The neutral point defect Si(Co) in cobalt disilicide (CoSi2) in R-3m, rhombohedral (under -2.25% of biaxial strain in the (111) plane, 24-atom cell) was studied in DFT-PBEsol, where its N(E) within ~0.4 eV of EF equals 0.252 states/eV per atom.